Simulation summary

We ran r2SCAN+rVV10 on La4SnBiO [Cmcm] and found that its 5p-projected electron count per Sn site in the occupied bands is 3.0, its band center ε_5p − EF of occupied Sn states is -1.54 eV, its 6s-projected electron count per Bi site in the occupied bands is 1.6, its band center ε_6s − EF of occupied Bi states is -10.86 eV, its 6p-projected electron count per Bi site in the occupied bands is 3.7 and its band center ε_6p − EF of occupied Bi states is -2.42 eV.